First-principles data

- interstitial F in amorphous InGaZnO4 (cooled at 270 K/ps), charge -1, as a fluoride ion, with F bonded to In at 2.12 Å, In at 2.21 Å: r²SCAN (remark: a learned potential made the glass) highest local vibrational mode frequency of the defect (harmonic, frozen host) 410 cm⁻¹, AIM charge q(F) of that atom -0.80 e